Computed values

When a polar o-phase (Pca21) HfO2 (010) film with 8 layers of metal ions and vacuum on both sides (polarization along c, H2O adsorbed on both sides, 2 per side per 26 Å² surface cell) is calculated with one-shot HSE06 on r2SCAN+rVV10 orbitals and geometries (remark: the same calculation in r2SCAN+rVV10 missed its lab check), the surface energy (mean of both faces, relative to the crystal and free H2O at 0 K) is -0.07 J/m² and the energy change from the bare film (per H2O taken up, negative if favorable) is -1.643 eV.
We ran PBEsol on r2SCAN+rVV10 geometries on a polar o-phase (Pca21) ZrO2 (011) film with 8 layers of metal ions and vacuum on both sides (polarization along c, 1 F⁻ adsorbed on the positive surface and 1 O replaced by F on the negative surface per 38 Å² cell) (remark: not checked against measurements) and found that its surface energy (mean of both faces, relative to the crystal and free HF and H2O at 0 K) is 0.85 J/m², its energy relative to the bulk monoclinic (P21/c) phase and free HF and H2O at 0 K is 302.1 meV per cation, its energy of the crystal that it was cut from relative to the bulk monoclinic (P21/c) phase is 52.3 meV per cation and its vacuum level at the polarization's positive face minus that at its negative face is 1.83 eV.
We ran PBEsol on r2SCAN+rVV10 geometries on a free-standing β-Ga2O3 (100) slab (C2/m phase) with 6 cation layers (planes indexed in a 12.2 × 3.0 × 5.8 Å lattice, (2×1) surface mesh, loading of 2 HF/35 Å² on each face) (remark: not checked against measurements) and found that its surface energy (mean of both faces, relative to the crystal and free HF at 0 K) is -0.25 J/m², its energy relative to the bulk β (C2/m) phase and free HF at 0 K is -46.5 meV per cation and its energy change from the bare film (per HF taken up, negative if favorable) is -0.930 eV.
When a freestanding (011)-oriented monoclinic Hf0.5Zr0.5O2 (P21/c) thin film with a thickness of 8 cation layers (alternately stacked hafnium and zirconium planes, uncoated) is calculated with one-shot HSE06 on r2SCAN+rVV10 orbitals and geometries (remark: not checked against measurements), the surface energy (mean of both faces) is 1.55 J/m² and the energy relative to the bulk monoclinic (P21/c) phase is 453.7 meV per cation.
We ran one-shot HSE06 on r2SCAN+rVV10 orbitals and geometries on a freestanding (110)-oriented rutile TiO2 (P42/mnm) film 4 cation layers thick (bare slab, in-plane cell relaxed, areas from the unrelaxed cell) (remark: not checked against measurements) and found that its surface energy (mean of both faces) is 0.44 J/m².
We ran r2SCAN+rVV10//rev-vdW-DF2 on the (110) surface of AlPd in #198 (outer planes as cut: AlPd/Al/Al/AlPd at depths of 0.0/0.7/1.1/1.7 Å) (remark: not checked against measurements) and found that its surface energy (at mid-range chemical potentials) is 2.17 J/m².
When the (102) surface of IrSi in Pnma (outer planes as cut: Si/Ir/Si/Si at depths of 0.0/0.3/0.4/0.7 Å, axes: 5.6 × 3.3 × 6.3 Å) is calculated with RPBE//rev-vdW-DF2 (remark: not checked against measurements), the surface energy (at mid-range chemical potentials) is 1.98 J/m².
When a free-standing (110) film of 10 cation layers cut from rock salt (Fm-3m) MgO (2×2 cell, with 3 H2O taken up on each face per 50 Å² cell) is calculated with r2SCAN on r2SCAN+rVV10 geometries (remark: the same calculation in r2SCAN+rVV10 missed its lab check), the surface energy (mean of both faces, relative to the crystal and free H2O at 0 K) is 0.23 J/m² and the energy change from the bare film (per H2O taken up, negative if favorable) is -2.361 eV.
We ran PBEsol on r2SCAN+rVV10 geometries on a freestanding (001)-oriented rutile SnO2 (P42/mnm) film 8 cation layers thick (zero adsorbate coverage) (remark: not checked against measurements) and found that its surface energy (mean of both faces) is 1.97 J/m², its energy relative to the bulk rutile (P42/mnm) phase is 693.3 meV per cation and its magnitude of the difference between its faces' vacuum levels is 0.00 eV.